First-principles data

[r2SCANh] Sn2SeTe (No. 31), +2.4% uniaxial strain along [100]: theoretical band gap = 1.0 eV
[DFT (PBEsol)] Pd3Au3In2 (No. 47), -1.5% uniaxial strain along [001]: theoretical band gap = 0.0 eV
[hybrid DFT (HSE06)] Au8InSn2 (No. 12), -2.25% biaxial strain in the (001) plane: theoretical band gap = 0.0 eV
[hybrid DFT (HSE06)] KMgCl3 (potassium magnesium trichloride) (No. 221): theoretical band gap = 5.8 eV
[hybrid DFT (HSE06)] In2Te (No. 63), at 1 GPa: theoretical band gap = 0.0 eV
[DD-PBE0] GaAl4As2Sb3 (No. 119): theoretical band gap = 1.3 eV
[DD-r2SCANH+SOC] ScInS2 (No. 194), -1% biaxial strain in the (10-10) plane: theoretical band gap = 1.0 eV
[hybrid DFT (HSE06)] Rh6CoPt (No. 65): theoretical band gap = 0.0 eV